Calculated properties

At the r2SCAN+rVV10 level, rhombohedral HgIn4P4S in #160 shows a bulk modulus of 69 GPa. According to DFT-r2SCAN, orthorhombic BaZnGeSe4 in #40 has a bulk modulus of 29 GPa.